Calculated properties

Crystal, System, Theory, D(E) averaged from about 0.2 eV below to about 0.2 eV above EF [states/eV per atom], Mean Fermi velocity ⟨vF⟩ [10⁵ m/s], Strain energy Es [meV atom⁻¹], Axial stress under uniaxial loading (tensile positive) [GPa]
1T-ZrTe₂, [11̄00] axis strained uniaxially by +1.6%, r2SCAN+D3(BJ), 0.213, 3.683, 1.671, 1.095